Calculations on a neutral C interstitial in Si5C3 [P-43m] (32-atom cell) with AM05 yield a total magnetic moment per cell of 2 μB and a largest on-site spin moment of 0.227 μB.

With PBEsol, we obtain for MnP-type NiSi a formation enthalpy of -0.6 eV/atom. Experiment gives it a formation enthalpy of -83.9 kJ/mol, or -0.435 eV/atom (298 K).

Calculations on SnTe2 [Pa-3] with PBEsol yield a volume of 35 A^3/atom.

With LDA, we obtain for an isolated sheet of HfCdCl6 [R3] (2L) (remark: doubtful: the reference from which the result counts may be unsound) an ionization energy of 8.1 eV.

With PBE, we obtain for Cu substituting for Be in BeZnO2 [I-42d] (1 in 8) a cell length a of 4.315 angstrom, a unit-cell parameter c of 8.258 angstrom, a ⟨d⟩ from the doped site to its 4 NNs of 1.956 angstrom and a ΔV_atom/V_atom of 3.656 %.

With HSE06@PBE, we obtain for a sheet of Ga2SeS [R3m] (2 layers) a calculated band gap of 2.5 eV.

With WC, we obtain for a neutral Zn-on-Mg antisite defect (site 2 of 3) in ordered Mg0.75Zn0.25O [Pm] (32-atom supercell, referenced to the pure elements) (remark: doubtful: it includes the strain energy of another functional's geometry) an E_form of 2.4 eV.

With LDA, we obtain for ordered Ta0.25Nb0.75C [Pm-3m] a formation enthalpy of -0.7 eV/atom.

Calculations on Al2Ga2NAs3 [Pm] with PET-MAD-S 1.6 (machine-learned potential) yield a formation enthalpy of -0.4 eV/atom.

With PBE, we obtain for Cu2Co [I4/mmm] a net magnetic moment μ of 0.5 μB per atom.

Calculations on Ga substituting for C in CaZnC2O6 [R-3] (1 in 8) with MACE-MPA-0 (machine-learned potential) yield a substitution energy of 1.8 eV.

Calculations on MoW2O9 [Cmmm] with r2SCAN yield a reciprocal of the direction-averaged inverse hole effective mass of 1.880 m₀, a polycrystalline shear modulus in the Voigt-Reuss-Hill approximation of 119.1 GPa, a VRH-averaged elastic modulus E of 295.0 GPa, a VRH Poisson's ratio of 0.239, a longitudinal sound speed in the polycrystalline material of 7.843 km/s and an isotropic aggregate V_S of 4.596 km/s.

Calculations on neutral interstitial Cu in NbTaLi16P8O [R3] (27-atom supercell, referenced to the pure elements) with PBE (remark: doubtful: it includes the strain energy of another functional's geometry) yield an E_form of 1.1 eV.

Calculations on AlAgCu4 [Pm] with PBE yield an avg. distance from Cu to its 12 NNs of 2.672 angstrom and an avg. distance from Ag to its 12 NNs of 2.709 angstrom.

Calculations on an As-for-Te substitution in Ga2S2Te [I41md] (doped with 12.5% arsenic) with r2SCAN yield a calculated maximum bandgap in the neighbourhood of the Fermi energy of 1.321 eV and a calculated gap between the highest occupied and lowest unoccupied levels of 1.047 eV.

With r2SCAN, we obtain for a Cd-for-Ga substitution in ordered Ga0.4Al0.6Sb [C2] (on 1 of 6 sublattice sites) a cell length a of 13.83 angstrom, a length of lattice vector b of 6.173 angstrom, a unit-cell parameter c of 9.772 angstrom, a ⟨d⟩ from the doped site to its 4 NNs of 2.777 angstrom and a ΔV_atom/V_atom of 1.010 %.